Simulation summary

HI adsorbed on Ru(0001) precovered with 1.9 chd per nm², 1.59 nm² cell, chd: 1,3-cyclohexadiene by rev-vdW-DF2 → minimum adsorbate–surface I–Ru distance 2.71 angstrom, r(I–H) within the adsorbate 1.78 angstrom